DFT results

Sr5Nb4O15 (P-3m1) by HSE → E<sub>f</sub> -3.1 eV per atom
PtPd<sub>12</sub>In<sub>3</sub> (P4/mmm, No. 123), neutral Pd vacancy (site 5 of 5), periodic cell with 32 atoms by r²SCAN → average outward breathing displacement of the defect's nearest neighbours -0.033 Å, maximum host-atom displacement Δr<sub>max</sub> 0.058 Å
Y3RhIn2Al3 (P-62m), (10-10) surface, 6.2 Å film by r²SCAN+SOC → E<sub>surf</sub> 1.2 J m-2
CuP<sub>2</sub>O<sub>4</sub>H<sub>4</sub> (P2<sub>1</sub>/c, No. 14), neutral O vacancy (site 2 of 2), periodic cell with 44 atoms by HSE06+D3(BJ) (remark: doubtful) → theoretical widest gap in the density of states around E<sub>F</sub> 3.087 eV
Zr<sub>3</sub>VCo<sub>2</sub> (Fmm2, No. 42) by r²SCAN-L → average DOS within approximately ±0.4 eV of the Fermi level 1.302 states/eV per atom
W<sub>3</sub>Mo<sub>3</sub>RuIr (R3, No. 146), Cu atom occupying an Ir lattice site, site fraction 1/4 by HSE (remark: doubtful: it includes the strain energy of another functional's geometry) → energy of substitution 1.4 eV
pyrite-type SnO<sub>2</sub>, Y atom occupying a Sn lattice site, site fraction 1/8 by DFT-LDA (remark: doubtful: it includes the strain energy of another functional's geometry) → energy of substitution -3.0 eV
In2Ga3P2Sb3 (Cm), (010) surface, 4.2 Å film by HSE → theoretical energy gap 2.0 eV
Sr<sub>4</sub>IrO<sub>6</sub> (R-3c, No. 167), Ag atom occupying an Ir lattice site, site fraction 1/4 by r²SCAN (remark: doubtful) → total spin moment per cell 6 μB
TaNb3Co8Ga4 (Pm-3m) by GGA-PBEsol → average DOS within approximately ±0.4 eV of the Fermi level 0.534 states/eV per atom, spin polarization ratio near the Fermi energy 2.78 %, max. atomic spin moment m<sub>s</sub> 0.981 μB, E<sub>MAE</sub> (easy axis > 0) 0.000 meV atom⁻¹, magnetocrystalline anisotropy energy density (positive for an easy axis) 0.000 MJ/m³, orbital magnetic moment μ<sub>L</sub> of the most magnetic species 0.040 μB
K3LaBr6 (R-3), (11-20) surface, 4.1 Å film by HSE → avg. NN distance r<sub>NN</sub> 2.972 Å, film thickness measured between the outermost atomic centers 3.072 Å, closest atom–atom distance 2.822 Å
TiPd2 (I4/mmm), Cd substituting for Pd, 1 in 18 by GGA-PBEsol → energy of substitution 0.3 eV
V2Au3 (P4/nmm), (110) surface, 7.0 Å film by r²SCAN (remark: not the ground state; doubtful) → E<sub>surf</sub> 1.1 J m-2
FeRhPd (P4/nmm), (110) surface, 3.8 Å film by HSE (remark: doubtful) → magnetization M 1.7 μ_B/atom
LiTlZnSe<sub>2</sub> (C2/m, No. 12), (010) surface plane, 4.1 Å thick layer by PET-MAD-S 1.6 (machine-learned potential) → E<sub>surf</sub> 0.3 J m-2
Fe5Al2 (R-3m) by HSE → average DOS within approximately ±0.4 eV of the Fermi level 0.311 states/eV per atom, spin polarization ratio near the Fermi energy -34.56 %, max. atomic spin moment m<sub>s</sub> 3.006 μB
PtPb2 (I4/mcm) by r²SCAN → average DOS within approximately ±0.4 eV of the Fermi level 0.471 states/eV per atom
pyrite-type GeN<sub>2</sub> (Pa-3, No. 205), Re atom occupying a Ge lattice site, site fraction 1/8 by r²SCAN → theoretical widest gap in the density of states around E<sub>F</sub> 0.718 eV, theoretical energy gap between occupied and unoccupied states 0.399 eV
LiVO2 (I41/amd), neutral Li interstitial, 32-atom cell, from the pure elements by WC (remark: doubtful: it includes the strain energy of another functional's geometry) → formation energy 1.6 eV
MnPt<sub>2</sub>Zn<sub>8</sub> (Immm, No. 71), (010) surface plane, 3.5 Å thick layer by HSE (remark: not the ground state; doubtful: it includes the strain energy of another functional's geometry) → E<sub>surf</sub> 0.9 J m-2
Cu2CdSiSe3Te (Cm) by GGA-PBEsol → wavenumber of the lowest-lying optical phonon at the Brillouin zone centre (negative if imaginary) 42.29 cm⁻¹
BeZnGe<sub>2</sub>N<sub>4</sub> (I-4, No. 82), Sn atom occupying a Ge lattice site (site 2 of 2), site fraction 1/10 by r²SCAN+rVV10 → energy of substitution 1.1 eV
MgCdHg<sub>2</sub>Te<sub>4</sub> (I-42m, No. 121), Ga atom occupying a Hg lattice site, site fraction 1/8 by N12 (remark: doubtful: it includes the strain energy of another functional's geometry) → energy of substitution 0.2 eV
In<sub>5</sub>P<sub>2</sub>As<sub>3</sub> (I-4m2, No. 119), (100) surface plane, 6.4 Å thick layer by r²SCAN → E<sub>vac</sub> − E<sub>VBM</sub> 5.2 eV
Zr4Zn2O (P-1) by GGA-PBEsol → cell volume per atom 17 Å3/atom
La<sub>2</sub>ScTe<sub>2</sub>S<sub>2</sub> (I4/mmm, No. 139), (100) surface plane, 7.2 Å thick layer by r²SCAN+D3(BJ)-ATM → E<sub>surf</sub> 0.7 J m-2
Y<sub>2</sub>SbTe (R-3m, No. 166) by PET-OMat-S (machine-learned potential) → E<sub>f</sub> -1.3 eV per atom
MnPdTe4, (010) film, about 8 Å thick ({11-20} on the underlying hexagonal axes), with Cd for the outermost Mn by r²SCAN → magnetization M 0.2 μ_B/atom
Sr<sub>2</sub>RuAlO<sub>6</sub> (Fm-3m, No. 225), neutral Sr vacancy, periodic cell with 40 atoms by DFT-LDA (remark: not the ground state) → total spin moment per cell 4.086 μB, max. atomic spin moment m<sub>s</sub> 0.605 μB
BaCaMo2O8 (I-4) by mBJ (remark: doubtful) → harmonic mean of the directional hole effective masses 3.131 mₑ
SnPbTi2O6 (I4mm) by RPA@r²SCAN → ΔH<sub>mix</sub> relative to PbTiO<sub>3</sub> (P4mm) and SnTiO<sub>3</sub> (P4mm) -5.530 meV atom⁻¹
LaMn<sub>2</sub>GeSi (I4mm, No. 107) by HSE → average DOS within approximately ±0.4 eV of the Fermi level 0.272 states/eV per atom, spin polarization ratio near the Fermi energy -35.49 %, max. atomic spin moment m<sub>s</sub> 4.236 μB